{"formula": "NbN(100), initially unterminated, after 7.7 N/nm² were exchanged for 3 F each", "case": "removal of one surface atom as Nb(g), lateral cell area of 0.78 nm²", "xc": "RPBE//r2SCAN+rVV10", "remark": "not checked against measurements; a rebuilt layer, which a real surface needn't reach; an upper bound; its electronic state is in doubt; r2SCAN+rVV10's magnetism here may be an artefact; the slab may be too thin", "removal energy (at the easiest site found, with any ligands taken from the surface) [eV]": 8.78}
{"formula": "initially bare InP(110), after adsorbing 10.9 I per nm²", "case": "removal of one surface atom as PI3(g), 1.47 nm² cell", "xc": "r2SCAN+rVV10", "remark": "not checked against measurements; a rebuilt layer, which a real surface needn't reach; an upper bound", "removal energy (at the easiest site found, with any ligands taken from the surface) [eV]": 1.71}
{"formula": "H-terminated Ge(111) (one H per top Ge atom) with 3.2 HCl per nm² adsorbed", "case": "removal of one surface atom as GeCl2(g), lateral cell area of 1.25 nm²", "xc": "RPBE//r2SCAN+rVV10", "remark": "not checked against measurements; a rebuilt layer, which a real surface needn't reach; an upper bound", "removal energy (at the easiest site found, with any ligands taken from the surface) [eV]": 1.47}
{"formula": "initially bare Rh(100), after adsorbing 20.9 F per nm²", "case": "removal of one surface atom as RhF3(g), 1.15 nm² cell", "xc": "rev-vdW-DF2//r2SCAN+rVV10", "remark": "not checked against measurements; a rebuilt layer, which a real surface needn't reach; an upper bound; its electronic state is in doubt; r2SCAN+rVV10's magnetism here may be an artefact", "removal energy (at the easiest site found, with any ligands taken from the surface) [eV]": 3.73}